First-principles data

Substitutional S on the Si site at a stacking fault on the (001) plane in Si2 Ti1 (Fddd, No. 70) (fault vector 1/4[110], cell axes ordered b < a < c) was studied in RPBE on r2SCAN geometries (remark: not checked against measurements), where its segregation energy at the site closest to the fault plane (negative = bound) equals -0.152 eV.
Within DFT-PBEsol, a native Nb interstitial (Nbᵢ) in Nb1 Si2 (P6₂22, No. 180) (remark: the same calculation in r2SCAN missed its lab check on diffusion in compounds; a lower path may exist) is found to have an in-plane migration energy Em (⊥ c) of 1.10 eV and an Ea for diffusion in the a–b plane, formation energy included, stoichiometric material at 300 °C of 6.98 eV.
Within ωB97M-V//ωB97X-D3(BJ), the gas-phase dissociative ionization e⁻ + TaCl4(OEt) → TaCl4⁺ + OEt + 2 e⁻ (remark: not checked against measurements; a structure keeps a stray imaginary mode) is found to have a thermochemical onset at 0 K of 11.23 eV.
gaseous SbPhCl2 (name: dichloro(phenyl)antimony) was studied in binary-encounter-Bethe (BEB) theory on Hartree-Fock orbitals with an ωB97M-V threshold (remark: not checked against measurements), where its Maxwellian-averaged ionization rate coefficient at an electron temperature of 2 eV equals 6.2e-16 m³/s, its Maxwellian-averaged ionization rate coefficient at an electron temperature of 3 eV equals 4.9e-15 m³/s, its Maxwellian-averaged ionization rate coefficient at an electron temperature of 5 eV equals 3.1e-14 m³/s and its Maxwellian-averaged ionization rate coefficient at an electron temperature of 10 eV equals 1.6e-13 m³/s.